Calculated properties

A Ge substitutional on Sn (Ge<sub>Sn</sub>) in Ga<sub>2</sub>SnBi<sub>2</sub> (space group I4/mmm, No. 139) (1/5 substitution) was studied in r²SCAN, where its substitution energy equals 0.34 eV.

Within PBEsol+DMFT, a vanadium substitutional on In (6-fold site) in In<sub>3</sub>S<sub>4</sub> (space group I4<sub>1</sub>/amd, No. 141) (1/12 substitution) is found to have a maximum dynamically screened moment of a d shell in the paramagnetic state of 2.690 Bohr magnetons and a max. instantaneous d moment of 2.913 Bohr magnetons.